Simulation summary

Compound, System, Functional, Remark, Ga 1s BE shift (initial state only) vs. mean Ga BE of the defect-free film [eV], Change in the atom's initial-state Ga 1s binding energy on introducing the defect [eV]
melt-quenched amorphous InGaZnO4 (quench rate 270 K/ps), "Ga atom (bonded to 4 O; 2.69 Å from the defect) at interstitial H (charge +1; as a hydroxyl; nearest metals Ga at 2.3 Å, Ga at 2.7 Å, Zn at 2.7 Å, In at 2.8 Å and Zn at 3.0 Å)", r2SCAN, "not checked against measurements; a learned potential made the glass; without the cell's charged background, about 0.2 eV higher per unit of positive charge; with the core hole its sign may differ", 0.14, 0.20
"amorphous mixed oxide of indium, gallium and zinc in the atomic proportions 1:3:2", "Ga atom (with a share of the trapped electrons; neighbours O at 1.85, 1.89 and 1.99 Å; nearest metal Ga at 2.53 Å; 1.61 Å from the defect) at an O vacancy (charge 0; the missing O was bonded to 3 Ga; nearest metals Ga at 1.4 Å, Ga at 1.6 Å, Ga at 3.3 Å, Zn at 3.3 Å and Zn at 3.3 Å)", r2SCAN, not checked against measurements; a learned potential made the glass; with the core hole its sign may differ, 0.07, 0.22
"amorphous mixed oxide of indium, gallium and zinc in the atomic proportions 2:1:2", "Ga atom (bonded to 5 O; 2.75 Å from the defect) at an O vacancy holding one H (charge -1; as H on metal; the missing O was bonded to 1 In, 1 Ga and 2 Zn; nearest metals Ga at 1.5 Å, In at 1.9 Å, Zn at 2.2 Å, In at 3.0 Å and In at 3.6 Å)", r2SCAN, "not checked against measurements; a learned potential made the glass; metals trap two of the electrons, and in HSE06 such forms are almost never as stable as charge +1; without the cell's charged background, about 0.2 eV higher per unit of positive charge; with the core hole its sign may differ", 0.07, 0.33
"amorphous mixed oxide of indium, gallium and zinc in the atomic proportions 1:2:1", "Ga atom (bonded to 4 O; 3.73 Å from the defect) at an O vacancy (charge 0; the missing O was bonded to 1 In, 2 Ga and 1 Zn; nearest metals In at 1.4 Å, Ga at 1.8 Å, Zn at 2.5 Å, Ga at 2.5 Å and Ga at 3.5 Å)", r2SCAN, not checked against measurements; a learned potential made the glass; with the core hole its sign may differ, -0.06, 0.05
non-crystalline In-Ga oxide of metal composition In:Ga = 1:5, "Ga atom (bonded to 4 O; 3.43 Å from the defect) at an O vacancy holding one H (charge +1; as H on metal; the missing O was bonded to 3 Ga; nearest metals Ga at 1.9 Å, Ga at 2.1 Å, Ga at 2.3 Å, In at 3.0 Å and Ga at 3.4 Å)", r2SCAN, "not checked against measurements; a learned potential made the glass; without the cell's charged background, about 0.2 eV higher per unit of positive charge; with the core hole its sign may differ", 0.17, 0.22
"amorphous mixed oxide of indium, gallium and zinc in the atomic proportions 2:3:1", "Ga atom (bonded to 4 O; 3.76 Å from the defect) at interstitial H (charge -1; as a hydroxyl; nearest metals Ga at 2.5 Å, In at 2.5 Å, Ga at 2.6 Å, Ga at 3.0 Å and Ga at 3.0 Å)", r2SCAN, "not checked against measurements; a learned potential made the glass; it may ionize in a larger cell; metals trap two of the electrons, and in HSE06 such forms are almost never as stable as charge +1; without the cell's charged background, about 0.2 eV higher per unit of positive charge; with the core hole its sign may differ", -0.12, 0.02
amorphous In-Ga oxide (In:Ga = 1:1), "Ga atom (bonded to 4 O and 1 H; to 5 O without the defect; 1.91 Å from the defect) at an O vacancy holding two H (charge 0; as two H on metals; the missing O was bonded to 1 In and 2 Ga; nearest metals Ga at 1.9 Å, Ga at 2.0 Å, In at 2.2 Å, In at 3.2 Å and Ga at 3.2 Å)", r2SCAN, not checked against measurements; a learned potential made the glass; with the core hole its sign may differ, 0.65, 0.34
"amorphous mixed oxide of indium, gallium and zinc in the atomic proportions 4:2:3", "Ga atom (bonded to 4 O; 3.95 Å from the defect) at an O vacancy holding two H (charge 0; as two H on metals; the missing O was bonded to 3 In; nearest metals In at 2.0 Å, In at 2.2 Å, In at 2.3 Å, Ga at 3.0 Å and Zn at 3.1 Å)", r2SCAN, not checked against measurements; a learned potential made the glass; with the core hole its sign may differ, 0.21, 0.10
glassy Ga2O3, "Ga atom (bonded to 5 O; to 6 O without the defect; 2.24 Å from the defect) at an O vacancy holding two H (charge 0; as two H on metals; the missing O was bonded to 4 Ga; nearest metals Ga at 1.8 Å, Ga at 2.1 Å, Ga at 2.2 Å, Ga at 2.3 Å and Ga at 3.2 Å)", r2SCAN, not checked against measurements; a learned potential made the glass; with the core hole its sign may differ, -0.09, 0.42
"amorphous mixed oxide of indium, gallium and zinc in the atomic proportions 1:1:2", "Ga atom (neighbours O at 1.80, 1.82 and 1.86 Å; H at 1.68 Å; nearest metal Zn at 2.88 Å; 1.68 Å from the defect) at an O vacancy holding one H (charge +1; as H on metal; the missing O was bonded to 1 In, 1 Ga and 2 Zn; nearest metals Zn at 1.9 Å, Ga at 1.9 Å, In at 2.2 Å, Zn at 2.4 Å and In at 3.4 Å)", r2SCAN, "not checked against measurements; a learned potential made the glass; without the cell's charged background, about 0.2 eV higher per unit of positive charge; with the core hole its sign may differ", 0.23, 0.42
"amorphous mixed oxide of indium, gallium and zinc in the atomic proportions 3:1:2", "Ga atom (bonded to 4 O; 3.02 Å from the defect) at an O vacancy (charge 0; the missing O was bonded to 1 In, 1 Ga and 2 Zn; nearest metals In at 1.4 Å, Zn at 1.8 Å, Zn at 2.6 Å, Ga at 3.0 Å and Ga at 3.6 Å)", r2SCAN, not checked against measurements; a learned potential made the glass; with the core hole its sign may differ, 0.03, -0.04
non-crystalline In-Ga oxide of metal composition In:Ga = 3:1, "Ga atom (bonded to 4 O; to 5 O without the defect; 2.16 Å from the defect) at an O vacancy (charge +2; the missing O was bonded to 4 In and 1 Ga; nearest metals Ga at 2.2 Å, In at 2.2 Å, In at 2.4 Å, In at 2.5 Å and In at 2.6 Å)", r2SCAN, "not checked against measurements; a learned potential made the glass; includes a lasting rearrangement of the glass; without the cell's charged background, about 0.2 eV higher per unit of positive charge; with the core hole its sign may differ", 0.51, 0.48
"amorphous mixed oxide of indium, gallium and zinc in the atomic proportions 1:4:1", "Ga atom (bonded to 5 O; 3.97 Å from the defect) at an O vacancy holding one H (charge +1; as H on metal; the missing O was bonded to 1 In and 2 Ga; nearest metals Ga at 1.9 Å, In at 2.5 Å, Ga at 2.9 Å, Ga at 2.9 Å and Ga at 3.3 Å)", r2SCAN, "not checked against measurements; a learned potential made the glass; without the cell's charged background, about 0.2 eV higher per unit of positive charge; with the core hole its sign may differ", -0.17, -0.01
non-crystalline In-Ga oxide of metal composition In:Ga = 1:2, "Ga atom (neighbours O at 1.83, 1.93, 1.93 and 2.34 Å; H at 1.53 Å; nearest metal Ga at 3.00 Å; 1.53 Å from the defect) at an O vacancy holding one H (charge -1; as H on metal; the missing O was bonded to 1 In and 3 Ga; nearest metals In at 2.0 Å, Ga at 2.1 Å, Ga at 2.2 Å, Ga at 2.4 Å and Ga at 3.2 Å)", r2SCAN, "not checked against measurements; a learned potential made the glass; metals trap two of the electrons, and in HSE06 such forms are almost never as stable as charge +1; without the cell's charged background, about 0.2 eV higher per unit of positive charge; with the core hole its sign may differ", -0.18, -0.47